Calculated properties

- Cl* adlayer on NiSi(010) (Ni/Si termination, b < a < c), 1.16 nm² of surface per periodic cell: rev-vdW-DF2 (remark: not checked against measurements; the surface itself rearranges; at best metastable in rev-vdW-DF2) adsorbate formation energy averaged over the layer, 12.1 nm⁻², with the chemical potential set by Cl₂(g) -1.37 eV
- aniline adsorbed on bare monoclinic HfO2(-111), adsorbed without dissociation, 0.76/nm²: r²SCAN+rVV10 surface preparation energy (distortion to the adsorption geometry) 0.26 eV, adsorbate strain energy (distortion/interaction analysis) 0.11 eV, interaction energy between the deformed adsorbate and the deformed surface -2.16 eV, E_ads,nl (nonlocal dispersion part of the adsorption energy) -0.55 eV
- magnesium and niobium co-doped GaN, rocksalt phase, at 33.3% and 16.7% of the cation sites, respectively, fully relaxed Ga₂₄Mg₁₆Nb₈N₄₈ supercell, one special quasi-random structure: r²SCAN (remark: not checked against measurements) unit-cell edge length a 4.312 Å
- surface reaction Al(CH₃CH(CH₂)CH₃)(Cp)(ads) → Al(Cp)(ads) + CH₃CH(CH₂)CH₃(ads) on CoAl(110) with Al/Co termination: harmonic transition-state theory on optB88-vdW//rev-vdW-DF2 (remark: the same calculation in rev-vdW-DF2 missed its lab check on barriers; the program warned about an electronic state; a much lower path may exist) log10(k1/s⁻¹), forward step, T = 200 °C -0.8, log10(k1/s⁻¹), forward step, T = 300 °C 1.8, log10(k1/s⁻¹), forward step, T = 400 °C 3.7
- Sn substituting for In in free-standing monolayer InSe: r²SCAN+rVV10 q at EF = E_VBM + Eg/2 1 e
- pristine Ru(0001), bis(ethylcyclopentadienyl)ruthenium adsorbed on a full inhibitor layer of methanesulfonic acid (bound by MeSO3H → CH3SO3* + ½ H2; 5.7 per nm²), less one molecule per cell,, cell footprint 1.57 nm²: r²SCAN+rVV10 d_min(C_molecule–H_inhibitor) 2.50 Å, z-position of the precursor Ru relative to the top heavy atom of the undisturbed layer 2.5 Å, net Bader charge of the adsorbed molecule 0.02 e
- extra H atom at an interstitial site near the amorphous HfO₂/amorphous In₃GaZn₂O₈ interface, host a-In₃GaZn₂O₈, depth from interface 2: 0.8 Å, bonded neighbors: 1 O at q = +1, 1 In at q = -1: HSE (remark: one site in one model) total spin moment in charge state +1 0.00 μB, shortest bond length of the H atom, to O, charge state +1 0.976 Å, intrinsic atomic orbital (IAO) partial charge of H in charge state +1 0.34 e
- the gas-phase ion-pair formation e⁻ + Mo(NtBu)(OH) → Mo(OH)⁻ + NtBu⁺ (rearranged) + e⁻: B2GP-PLYP-D3(BJ)//ωB97X-D3(BJ) (remark: not checked against measurements) thermochemical threshold at 0 K 10.57 eV
- one Ir atom on free-standing pristine monolayer 1H-WSe2, where it lands: r²SCAN+rVV10 (remark: this method missed its lab check) atom–sheet distance, measured from the sheet's mid-plane 2.71 Å
- cubic Y2O3 in Ia-3, interstitial Ga, in the lowest form on its migration path: HSE (remark: a rival form or path lies close; not checked against measurements) relaxation volume at charge +1, Fermi level at the top of the valence band 11.1 Å^3, charge-state +1 relaxation volume, Fermi level pinned to the conduction band edge 15.7 Å^3
- gaseous CrCl, name: chromium monochloride: ωB97M-V//ωB97X-D3(BJ) (remark: a ground state's spin is unsure) Cr 4s weight in the excess-electron MO of the relaxed anion 50 %, Cr 3d weight in the excess-electron MO of the relaxed anion 20 %, Cl 3p weight in the excess-electron MO of the relaxed anion 9 %, excess-electron orbital weight outside the occupied free-atom shells (relaxed anion) 19 %, r_rms of the extra electron's orbital in the relaxed anion 2.3 Å
- layered hexagonal (held flat) AlN with Sc on 25% of the cation sites, clamped to the wurtzite phase's (0001) plane at -1% biaxial strain, one quasi-random Al36Sc12N48 cell: GGA-PBEsol (remark: not checked against measurements) energy above the wurtzite film 312.2 meV per formula unit
- the reaction Al(Me-amd)(CH3)2* → Al(CH3)2* + Me-amd* on Ni(111), Me-amd: N,N'-dimethylacetamidinate: harmonic transition-state theory on RPBE//rev-vdW-DF2 base-10 logarithm of the per-site reverse rate constant in s⁻¹ at 300 °C and unit coverages 9.0, log10 of the reactive sticking coefficient at 300 °C -15.1
- CH4 adsorbed on hydroxylated wurtzite ZnO(0001), with 5.6 bridging OH per nm², coverage 0.92 per nm², intact: r²SCAN+rVV10 (remark: not checked against measurements; the slab has an unscreened polarization field) E_ads (negative for stable adsorption) -0.24 eV
- otherwise hydrogen-terminated Si(001) 2x1 surface, reaction AsH2* + H* → AsH* + H2(g) (elimination from an adsorbed fragment; the group's H leaves with the other site's H, and its As atom bonds to that site) at the two atoms of one dimer (Si-AsH2 and Si-H), cell cross-section 2.36 nm² parallel to the surface: transition-state theory on HSE06-D3(BJ)//r²SCAN+rVV10 with a CCSD(T) cluster correction (remark: not checked against measurements; a structure isn't fully relaxed) log10[k(400 °C)/s⁻¹] -4.7, log10[k(600 °C)/s⁻¹] -0.2, log10[k(800 °C)/s⁻¹] 2.7, log10[k(1000 °C)/s⁻¹] 4.6
- β-phase Si₃N₄(0001) with surface group densities of 6.0 nm⁻² (NH₂) and 6.0 nm⁻² (NH), reaction N-H* + SiH3(NSi2H6) → N-SiH3* + disilazane (first ligand exchange), cell cross-section 1.50 nm² parallel to the surface: r²SCAN+rVV10 transition-state interatomic distance of the H–N bond made in the reaction 1.74 Å, transition-state interatomic distance of the Si–N bond made in the reaction 1.82 Å, d(N–H) at the TS (bond cleaved) 1.07 Å, d(Si–N) at the TS (bond cleaved) 2.52 Å, lower bound on the imaginary frequency of the transition state 149 1/cm
- F⁻ formation from gaseous CoFCl₂ by electron-induced ion-pair dissociation, leaving CoCl₂⁺: B2GP-PLYP-D3(BJ)//ωB97X-D3(BJ) (remark: not checked against measurements) thermochemical threshold at 0 K 9.90 eV
- Ru substituting for one Pd atom at a depth of 2.3 Å in Pd(111): rev-vdW-DF2 (remark: this method missed its lab check on pure metals; magnetic, but relaxed without spin) E_sub (Ru replacing Pd, solid Ru and Pd as references) 0.45 eV, energy of segregation from the corresponding site 4.5 Å deep to this site (negative if favorable) -0.05 eV
- bismuth-doped 3C-SiC (F-43m) with [Bi_Si] = 7.6×10²⁰ cm⁻³ (1.56% of that sublattice), periodic charge-neutral doping, pristine r2SCAN lattice constants, SOC not included: HSE06 on r²SCAN geometries (remark: not checked against measurements) Fermi energy EF above the conduction-band minimum (CBM) 0.427 eV
- 2H-tungsten disulfide in P6₃/mmc, hexagonal, Ge_W defect: r²SCAN+rVV10 (remark: this charge state isn't settled) Bader charge of the Ge atom in charge state 0 1.27 e
- Mo(CO)6 adsorbed on Mo(321): RPBE//rev-vdW-DF2 (remark: the same calculation in rev-vdW-DF2 missed its lab check on binding energies; some starts fell apart, so it may be short-lived) adsorption free energy in the harmonic approximation at 200 °C and 10 Pa -0.96 eV, adsorption free energy in the harmonic approximation at 300 °C and 10 Pa -0.63 eV, adsorption free energy in the harmonic approximation at 400 °C and 10 Pa -0.30 eV
- hexagonal gallium nitride, B_Ga–Nᵢ, charge 0, spin 1/2, about Cs symmetry, nucleus: Ga with 4 N at 1.91 to 1.95 Å, 3.64 Å from the atom with the most spin, mean of 2 alike: PBEsol on HSE06 geometries CQ(⁶⁹Ga) -10.2 MHz, integrated spin magnetization in the atom's Voronoi volume 0.002 electrons
- antipolar orthorhombic (Pbca) ZrO2 with Sn on 25% of the cation sites, stress-free, one quasi-random Zr24Sn8O64 cell: GGA-PBEsol (remark: not checked against measurements) energy relative to the polar o-phase (Pca2_1) -2.7 meV per formula unit
- amorphous SiO₂ film surface with an areal OH density of 4.1/nm², reaction O-H* + Mo(C6H6)2 → O-Mo(C6H6)(C6H6·H)* at a full inhibitor layer of (dimethylamino)trimethylsilane (bound by SiMe3(NMe2) + H* → SiC3H9* + C2H7N; 2.8 per nm²), less one molecule per cell,, 1.45 nm² periodic slab, gas held at 10 Pa: transition-state theory on optB88-vdW//r²SCAN+rVV10 (remark: not checked against measurements; a structure isn't fully relaxed; one patch of a glass that a learned potential made; the product can fall back, so it assumes a further step that takes 1 s; the slab has a lower form; with estimated vibrations) log10 of the site-normalized net reaction rate in s⁻¹ at 150 °C, with competing channels neglected -14.0, log10 of the site-normalized net reaction rate in s⁻¹ at 250 °C, with competing channels neglected -12.4, log10 of the site-normalized net reaction rate in s⁻¹ at 350 °C, with competing channels neglected -12.6